Simulation summary

According to DFT-r2SCAN, FeCoGe₄ (I4/mcm, No. 140) has an average partial charge on iron by Bader partitioning of 0.26 e, an average partial charge on cobalt by Bader partitioning of -0.27 e and an average partial charge on germanium by Bader partitioning of 0.00 e. At the r²SCAN+rVV10 level, Rb₃Na₂US₆ (C2/m, No. 12) shows an average partial charge on rubidium by Bader partitioning of 0.80 e, an average partial charge on sodium by Bader partitioning of 0.86 e, an average partial charge on uranium by Bader partitioning of 2.22 e and an average partial charge on sulfur by Bader partitioning of -1.06 e. At the DFT-r2SCAN level, tetragonal K$_3$PtH$_5$ (P4/mbm) shows an average partial charge on potassium by Bader partitioning of 0.80 e, an average partial charge on platinum by Bader partitioning of -0.23 e and an average partial charge on hydrogen by Bader partitioning of -0.44 e. According to DFT-r2SCAN, tetragonal BaPt$_4$B$_4$ (I4/m) has an average partial charge on barium by Bader partitioning of 1.33 e, an average partial charge on platinum by Bader partitioning of -0.75 e and an average partial charge on boron by Bader partitioning of 0.42 e. At the DFT-r2SCAN level, monoclinic Fe$_6$Zn$_2$CN (C2/m) shows an average partial charge on iron by Bader partitioning of 0.53 e, an average partial charge on zinc by Bader partitioning of -0.08 e, an average partial charge on carbon by Bader partitioning of -1.49 e and an average partial charge on nitrogen by Bader partitioning of -1.53 e. At the DFT-r2SCAN level, rhombohedral TaMo$_6$ (R$\bar{3}$) shows an average partial charge on tantalum by Bader partitioning of 0.48 e and an average partial charge on molybdenum by Bader partitioning of -0.08 e. At the DFT-r2SCAN level, monoclinic Ac$_2$ScInO$_6$ (P2$_1$/c) shows an average partial charge on scandium by Bader partitioning of 2.07 e, an average partial charge on indium by Bader partitioning of 1.92 e, an average partial charge on actinium by Bader partitioning of 2.27 e and an average partial charge on oxygen by Bader partitioning of -1.42 e. At the DFT-r2SCAN level, K2UPuN4 (P2/m) shows an average partial charge on potassium by Bader partitioning of 0.77 e, an average partial charge on uranium by Bader partitioning of 2.46 e, an average partial charge on plutonium by Bader partitioning of 2.05 e and an average partial charge on nitrogen by Bader partitioning of -1.51 e. At the DFT-r2SCAN level, Ba3ZrNb4O15 (P4bm) shows an average partial charge on barium by Bader partitioning of 1.64 e, an average partial charge on zirconium by Bader partitioning of 2.69 e, an average partial charge on niobium by Bader partitioning of 2.86 e and an average partial charge on oxygen by Bader partitioning of -1.27 e. According to DFT-r2SCAN, tetragonal LaAg$_2$In$_2$ (I4/mmm) has an average partial charge on lanthanum by Bader partitioning of 1.60 e, an average partial charge on silver by Bader partitioning of -0.78 e and an average partial charge on indium by Bader partitioning of -0.01 e. According to r²SCAN+U, monoclinic GdV$_2$O$_4$ (C2) has an average partial charge on gadolinium by Bader partitioning of 2.13 e, an average partial charge on vanadium by Bader partitioning of 1.70 e and an average partial charge on oxygen by Bader partitioning of -1.38 e. According to DFT-r2SCAN, hexagonal Ti$_5$Sb$_3$ (P6$_3$/mcm) has an average partial charge on titanium by Bader partitioning of 1.03 e and an average partial charge on antimony by Bader partitioning of -1.72 e. According to DFT-r2SCAN, trigonal TaNb$_3$C$_2$As$_2$ (P3m1) has an average partial charge on tantalum by Bader partitioning of 1.64 e, an average partial charge on niobium by Bader partitioning of 1.49 e, an average partial charge on carbon by Bader partitioning of -1.90 e and an average partial charge on arsenic by Bader partitioning of -1.14 e. At the DFT-r2SCAN level, tetragonal ThSiSe (I4/mmm) shows an average partial charge on thorium by Bader partitioning of 1.94 e, an average partial charge on silicon by Bader partitioning of -0.75 e and an average partial charge on selenium by Bader partitioning of -1.18 e. At the DFT-r2SCAN level, layered Li$_2$Ti$_3$O$_7$ shows an average partial charge on lithium by Bader partitioning of 0.90 e, an average partial charge on titanium by Bader partitioning of 2.32 e and an average partial charge on oxygen by Bader partitioning of -1.25 e. At the r²SCAN+U level, rhombohedral NiSnO$_3$ (R3c) shows an average partial charge on nickel by Bader partitioning of 1.32 e, an average partial charge on tin by Bader partitioning of 2.56 e and an average partial charge on oxygen by Bader partitioning of -1.29 e.